Within r2SCAN+SOC, CsLi2Sb (cesium lithium antimonide) in Pmmn, #59 (remark: doubtful: it includes the strain energy of another functional's geometry) is found to have a ΔE_f of -0.71 eV atom⁻¹.
Within DFT (LDA), Ba5Au2O8 (barium gold oxide) in I4/mmm, #139 (remark: doubtful: it includes the strain energy of another functional's geometry) is found to have a ΔE_f of -2.29 eV atom⁻¹.
Within DFT (PBEsol), Y4Co2InGa3 in Cm is found to have a ΔE_f of -0.52 eV atom⁻¹.
Within SevenNet-l3i5 (machine-learned potential), Fe13Si2 (iron silicide) in C2/m, #12 is found to have a ΔE_f of -0.21 eV atom⁻¹.
Within DFT (r2SCAN), Br2 Cl2 H2 Li1 Rb1 in C2, #5 is found to have a ΔE_f of -1.27 eV atom⁻¹.
Within hybrid DFT (HSE06), NbO-type WN (remark: doubtful: it includes the strain energy of another functional's geometry) is found to have a ΔE_f of -0.36 eV atom⁻¹. When WN (phase not stated) is measured, the formation enthalpy is -24 kJ/mol.
MgAgSb (magnesium silver antimonide) in I-4c2, #120 was studied in hybrid DFT (HSE06), where its ΔE_f equals -0.29 eV atom⁻¹.
Within PET-MAD-S 1.6 (machine-learned potential), Ag5AuSn4Sb4 in P-1 is found to have a ΔE_f of 0.07 eV atom⁻¹.
Within r2SCAN+SOC, Cs5AuBr4 in I4/mmm (remark: doubtful: it includes the strain energy of another functional's geometry) is found to have a ΔE_f of -1.74 eV atom⁻¹.
Co4NiSi10 in I4/mmm was studied in DFT (PBEsol), where its ΔE_f equals -0.57 eV atom⁻¹.
Within optPBE-vdW, IrNi2Sb6 in P-31m (remark: doubtful: it includes the strain energy of another functional's geometry) is found to have a ΔE_f of -0.16 eV atom⁻¹.
YSc3Rh4Te4 (yttrium scandium rhodium telluride) in P-43m, #215 was studied in DFT (r2SCAN), where its ΔE_f equals -1.21 eV atom⁻¹.
HfRuPdGa in I-4m2 was studied in DFT (PBEsol), where its ΔE_f equals -0.67 eV atom⁻¹.
Zr2TiS4Se2 in Cm was studied in rVV10, where its ΔE_f equals -1.48 eV atom⁻¹.
Within MS0, the Y-Ag-Pd-Bi compound YAg3Pd8Bi4 in I4/mmm, #139 (remark: doubtful: it includes the strain energy of another functional's geometry) is found to have a ΔE_f of -0.27 eV atom⁻¹.
CuAg3Si2Se6 in P1 was studied in DFT (r2SCAN), where its ΔE_f equals -0.30 eV atom⁻¹.
Within r2SCAN+rVV10, the V-Mn-Ru-Zn compound VMnRuZn in F-43m, #216 (remark: doubtful) is found to have a ΔE_f of -0.24 eV atom⁻¹.
Within DFT (r2SCAN), GaAl2N2P in P3m1 is found to have a ΔE_f of -0.70 eV atom⁻¹.
Nb1 S2 Se2 Sn1 in C2/m, #12 was studied in r2SCAN+D3(BJ), where its ΔE_f equals -0.74 eV atom⁻¹.
A freestanding sheet of Hf2 S1 Se5 Ta1 in Cm, #8 (1 ML) was studied in PET-OMat-S (machine-learned potential) (remark: doubtful: it includes the strain energy of another functional's geometry), where its ΔE_f equals -1.18 eV atom⁻¹.
Within hybrid DFT (HSE06), As3 Co4 Mg2 P1 in Amm2, #38 (remark: doubtful) is found to have a ΔE_f of -0.27 eV atom⁻¹.
the Zr-Ni-Au-Al compound Zr2NiAu3Al2 in P3m1, #156 was studied in r2SCAN+rVV10, where its ΔE_f equals -0.61 eV atom⁻¹.
As1 P12 Sb3 in R3m, #160 was studied in HSE06+D3(BJ) (remark: doubtful: it includes the strain energy of another functional's geometry), where its ΔE_f equals 0.22 eV atom⁻¹.
ZrRhCuSi2 (zirconium rhodium copper silicide) in I-4m2, #119 was studied in DFT (r2SCAN), where its ΔE_f equals -0.79 eV atom⁻¹.
Within DFT (r2SCAN), the Ag-Au-In compound AgAu3In8 in P422, #89 is found to have a ΔE_f of -0.16 eV atom⁻¹.
VSnGe (vanadium tin germanide) in P3212, #153 was studied in DFT (r2SCAN), where its ΔE_f equals 0.07 eV atom⁻¹.
ordered WTe0.75S1.25 in Pm, #6 was studied in DFT (LDA) (remark: doubtful: it includes the strain energy of another functional's geometry), where its ΔE_f equals -0.56 eV atom⁻¹.
Zr3Ti3GaSb2 (zirconium titanium gallium antimonide) in P-62m, #189 was studied in MS-PBEl (remark: doubtful: it includes the strain energy of another functional's geometry), where its ΔE_f equals -0.71 eV atom⁻¹.
Within DFT (PBEsol), Ba3 Bi2 Ni2 O12 Sr1 in P-4m2, #115 is found to have a ΔE_f of -1.77 eV atom⁻¹.
RbCdInI6 in P312 was studied in hybrid DFT (HSE06), where its ΔE_f equals -0.94 eV atom⁻¹.
the Ta-Ru compound Ta4Ru in I4/m, #87 was studied in hybrid DFT (HSE06) (remark: doubtful: it includes the strain energy of another functional's geometry), where its ΔE_f equals -0.32 eV atom⁻¹.
Within r2SCAN+D3(BJ)-ATM+SOC, Cs5 F2 H4 K1 in C2/m, #12 is found to have a ΔE_f of -1.15 eV atom⁻¹.